* diamond (C), B_{C}-Be_{C} complex, lowest formation energy configuration for each q: hybrid DFT (HSE06) (remark: the pair may not be bound) hydrostatic strain-induced shift in formation energy for charge state q = -2 at ΔV/V = -1.5%, with EF at the valence band maximum 259 meV, hydrostatic strain-induced shift in formation energy for charge state q = -2 at ΔV/V = +1.5%, with EF at the valence band maximum -259 meV, change in defect formation energy at -2% biaxial strain in the (001) plane, most favorable orientation, charge state -2, Fermi level at the VBM 289 meV, change in defect formation energy at +2% biaxial strain in the (001) plane, most favorable orientation, charge state -2, Fermi level at the VBM -1138 meV, E_form(ε = -1%) − E_form(ε = 0), uniaxial σ ∥ [110], q = -2, EF = EV, lowest-energy orientation 5 meV, E_form(ε = +1%) − E_form(ε = 0), uniaxial σ ∥ [110], q = -2, EF = EV, lowest-energy orientation -311 meV
* gaseous Co(CO)(NO)(CNMe), name: carbonyl(methyl isocyanide)(nitrosyl)cobalt: binary-encounter-Bethe (BEB) theory on G0W0 levels//ωB97X-D3(BJ) (remark: not checked against measurements; spin-contaminated) total ionization cross section at an incident electron energy of 50 eV 15.6 Å², total ionization cross section at an incident electron energy of 70 eV 17.2 Å², total ionization cross section at an incident electron energy of 100 eV 17.6 Å², total ionization cross section at an incident electron energy of 200 eV 15.2 Å², total ionization cross section at an incident electron energy of 500 eV 9.74 Å², total ionization cross section at an incident electron energy of 1000 eV 6.14 Å²
* amorphous In-Ga-Zn-O (In:Ga:Zn = 2:1:3), In atom (bonded to 6 O at 2.18 to 2.24 Å), melt-quench model no. 4, without defects: HSE06 on r2SCAN geometries (remark: such values missed their lab check, which had only other elements; a learned potential made the glass; the sign means little, as η is near 1) ¹¹⁵In NMR quadrupolar coupling parameter C_Q -138 MHz
* NbSi2 [P6222], isolated 0.43 nm thick (10-11) slab, 11 atomic layers, symmetric Si termination, as-cut d12 = 0.67 Å to the subsurface Si layer: RPBE on rescaled r2SCAN geometries (remark: not checked against measurements; the relaxation wasn't fully converged) energy per atom relative to the bulk crystal at 0 K (excess atoms referenced to diamond-structure Si) 0.748 eV atom⁻¹, E_excess/A_nominal at 0 K (surplus atoms vs. diamond Si) 1.73 J/m²
* CH2CH2OH adsorbed on the (0001) surface of ruthenium precovered with 1.3 cod per nm², 1.59 nm² cell, cod: 1,5-cyclooctadiene: optB88-vdW//rev-vdW-DF2 (remark: the same calculation in rev-vdW-DF2 missed its lab check on clean surfaces) ΔE_form with CH4, H2O and H2 gases as the energy reference 1.42 eV
* Ti at the bcc W Σ5 (210)[001] symmetric tilt GB, solute coverage of one atom per 0.90 nm²: RPBE (remark: only its sign in r2SCAN was checked against measurements) Rice-Wang change in work of separation per solute atom, solute left in its as-cleaved position (negative if embrittling) -0.14 eV
* [Ru(C2H8N2)(OH)(H2O)3]+ in aqueous media, octahedral, singlet, ligand bound by 2 amine N; ligand, in any protonation state: ethylenediamine: ωB97M-V/SMD//B3LYP-D4 with no outer waters ε_HOMO -7.145 eV, LUMO level (possibly a diffuse orbital) 0.561 eV, continuum solvation energy -322.7 kJ mol⁻¹, dipole moment (origin at the center of mass) 6.93 D
* interstitial H near the interface of nitrided SiO2 on Si0.75Ge0.25(110) strained to Si, 9.5 Å into the Si0.75Ge0.25 from interface 1, bonded to 2 Si at charge +1, bonded to 1 Si at charge -1: hybrid DFT (HSE06) (remark: one site in one model; a metastable level; this method missed its lab check) vertical charge transition level above the Si0.75Ge0.25 VBM (charge +1 → 0) 0.78 eV, relaxation energy after the vertical transition from charge +1 to 0 0.06 eV, vertical charge transition level above the Si0.75Ge0.25 VBM (charge 0 → +1) 0.64 eV, relaxation energy after the vertical transition from charge 0 to +1 0.07 eV, configuration coordinate displacement ΔQ for the +1/0 transition 1.2 amu^½ Å
* V_O carrying 2 extra H atoms near the amorphous Al2O3/single-layer WSe2 interface, 1.7 Å deep in a-Al2O3, measured from interface 1: HSE06+D3(BJ) (remark: one site in one model; includes a wider rearrangement of the stack; not checked against measurements) total binding energy with respect to 2 isolated H atoms (positive = stable), with the charge state held at +1 5.32 eV
* surface reaction SiF3CH3(a) → CH3(a) + SiF3(a) on NiSi(010) terminated by both Ni and Si atoms (cell with b < a < c): optB88-vdW//rev-vdW-DF2 (remark: the same calculation in rev-vdW-DF2 missed its lab check; only an estimate, as no saddle converged) activation barrier relative to the adsorbed reactant 1.04 eV, transition-state energy relative to the gas-phase reactant 0.68 eV
* a bilayer of H-WSTe (Te-W-S from the bottom) on H-WSTe (S-W-Te from the bottom) in AbA AcA stacking, sites lettered from the bottom, anions in capitals: r2SCAN+rVV10 (remark: not checked against measurements) energy measured from that of the AbA BaB registry 78.15 meV per unit cell, interlayer gap Δz between the interfacial atomic planes 4.238 Å
* an O vacancy holding one H in amorphous SnO2, charge 0, with H bonded to Sn at 1.81 Å, Sn at 1.85 Å, and 2.67 Å from the nearest O: DFT (r2SCAN) (remark: a learned potential made the glass) Bader atomic charge of H -0.32 e
* wurtzite Al0.67Sc0.33N(0001) thin-film capacitor with its top and bottom Pt(111) electrodes shorted together, 8 cation planes thick, ordered alloy with zigzag chains of the rarer cation, fcc Pt strained to fit the film, single domain, with 1/3 F added for each outermost cation at its top interface, polarized toward the top interface: r2SCAN+rVV10 (remark: not checked against measurements; includes any change in the interface's reconstruction) energy change from the stoichiometric interface (relative to F2 at 0 K, uncorrected) -2.75 eV per F added
* ordered ZnSe0.25S0.75 [P-43m], point defect C_{i}, chemically ordered alloy, elemental reservoirs (Δμi = 0 for all species): rev-vdW-DF2 with HSE06 band edges (remark: a lower state may be missing; not checked against measurements) defect formation energy E^f for a mid-gap Fermi level 5.07 eV, defect charge state q (EF at midgap) 0.00 e
* TiSi2 [Cmcm], interstitial Cl (Cl_{i}) diffusion, kick-out path (Cl onto the Si site, Si ejected), highest saddle for diffusion in 3D, Cl bonded to 3 Si and 4 Ti, with off-lattice host Si: DFT (r2SCAN) lower vibrational energy ħω of Cl perpendicular to the migration path (host atoms fixed) 35 meV, energy ħω of the higher of the two Cl modes transverse to the diffusion path (frozen lattice) 43 meV
* amorphous gallium zinc oxide with an atomic Ga:Zn ratio of 1:2, Zn atom (with a share of the trapped electrons; neighbours O at 1.96, 2.01 and 2.16 Å; nearest metal Ga at 2.61 Å; 1.9 Å from the defect) at an O vacancy holding one H (charge -1; as H on metal; the missing O was bonded to 1 Ga and 3 Zn; nearest metals Ga at 1.7 Å, Zn at 1.9 Å, Zn at 2.1 Å, Zn at 2.3 Å and Ga at 3.5 Å): r2SCAN ΔSCF (remark: not checked against measurements; a learned potential made the glass; metals trap two of the electrons, and in HSE06 such forms are almost never as stable as charge +1; without the cell's charged background, about 0.2 eV higher per unit of positive charge) ΔBE(Zn 2p) relative to the Zn mean in the defect-free film -0.12 eV